First-principles data

Q: What does PBE0-D3(BJ)//ωB97X-D3(BJ) give for gaseous BH3(PH3) (name: trihydrido(phosphine)boron) (remark: not checked against measurements)?
A: The vertical ionization potential is 10.98 eV and the adiabatic ionization potential is 9.36 eV.

Task: estimate the PBE0-D3(BJ)//ωB97X-D3(BJ) result for the gas-phase dissociation AlCl2(OCH2CF3) → AlCl(OCH2CF3) + Cl (remark: not checked against measurements).
Answer: bond dissociation energy D_0 4.96 eV

Q: What does rev-vdW-DF2 give for solid Pr(C5HMe4)3 (C5HMe4 has SMILES Cc1c(C)c(C)[cH-]c1C) (molecular crystal, sp. gr. R3̄, Z(primitive) = 2)?
A: The density is 1.456 g cm⁻³, the lattice constant a is 15.584 Å, the lattice constant c is 16.419 Å and the lowest Γ-point optical phonon wavenumber is 32 1/cm.

Q: What does r2SCAN+rVV10 on rescaled r2SCAN geometries give for carbon hopping between interstitial positions in tetragonal Ti₂N (space group P4₂/mnm) (stable configuration: substitutional C on the N sublattice plus the ejected N atom) (remark: not checked against measurements; the lowest interstitial has a host atom off its site, which may take a high barrier to reach; in the undisturbed crystal it would dissolve less, bind to vacancies much more strongly and perhaps move faster; reaching this path from the most stable site may cost more)?
A: The diffusion barrier along [001] without ZPE correction is 0.83 eV and the diffusion barrier along [001] with r2SCAN zero-point correction is 0.81 eV.